Formula & Symmetry & Functional & Remark & Formation energy [eV/atom] \\
\hline
KAgF$_6$ & R$\bar{3}$m & PET-MAD-S 1.6+D3(BJ) (machine-learned potential) & - & -1.47 \\
TaIrAu & Imm2 & r²SCAN & - & -0.37 \\
CdLuAsS & R3m & r²SCAN & - & -1.02 \\
Ba$_2$Ga$_2$Al$_2$Se$_5$S$_3$ & P1 & GGA-PBEsol & - & -1.25 \\
Al$_2$NiSi & P6$_3$/mmc & HSE06 & doubtful: it includes the strain energy of another functional's geometry & -0.11 \\
Sr6AgN & C2/m & LDA & - & -0.38 \\
ScAlO$_3$ & R$\bar{3}$ & r²SCAN & - & -3.52 \\
Ga$_3$AlP$_3$As & Amm2 & PET-OMAD-S (machine-learned potential) & - & -0.41 \\
Ba$_2$TiSnSe$_6$ & Fm$\bar{3}$m & LDA & - & -1.13 \\
YCu$_2$P$_2$ & P$\bar{3}$m1 & GGA-PBEsol & - & -0.78 \\
ZrPdSn & P6$_3$/mmc & MS1 & - & -0.81 \\
In$_2$ICl & C2/m & GGA-PBEsol & - & -0.62 \\
In$_2$Ga$_5$AlN$_8$ & P3m1 & r²SCAN & doubtful: two programs disagree under PBEsol & -0.57 \\
Sc2MgZn & P4/mmm & PET-MAD-S 1.6 (machine-learned potential) & - & -0.24 \\
La$_5$ScIn$_2$N$_2$ & I4/mmm & SevenNet-0 (machine-learned potential) & - & -0.92 \\
Hf5ZrGa3N3 & Cm & GGA-PBEsol & - & -1.21 \\
Cu$_2$GaAlTe$_2$Se$_2$ & C2 & HSE06 & - & -0.57 \\
LaYCoNiSe6 & R3 & AM05 & - & -0.99 \\
Sn4PN7 & R3 & r²SCAN & doubtful & 0.43 \\
AgInZrTe$_3$ & P2$_1$/m & r²SCAN & - & -0.62 \\
Cs$_2$CdCl$_3$I & I4mm & r²SCAN & - & -1.83 \\
CuYSn & P6$_3$mc & LDA & - & -0.68 \\
Cs$_2$GeP$_2$ & Ibam & HSE06 & - & -0.44 \\
PtRh$_2$ & I4/mmm & SCAN & - & -0.05 \\
TiIrCu$_2$ & P4/mmm & rMS-RPBEl & - & -0.31 \\
Sc$_2$Zn$_4$AlGa$_3$ & C222 & PET-OMat-S (machine-learned potential) & - & -0.27 \\
In$_4$NPAs$_2$ & I$\bar{4}$ & r²SCAN+D4 & - & -0.24 \\
černýite (Cu$_2$CdSnS$_4$) & - & HSE06 & - & -0.52 \\
MgPt$_2$In & Pmm2 & SCAN & doubtful: it includes the strain energy of another functional's geometry & -0.76 \\
Sc$_2$BiSe & R$\bar{3}$m & GGA-PBEsol & - & -1.19 \\
Ti$_8$ZnCd & Cmmm & PET-MAD-S 1.6 (machine-learned potential) & - & -0.04 \\
Au$_3$N & Pm$\bar{3}$m & MACE-MPA-0 (machine-learned potential) & - & 0.80 \\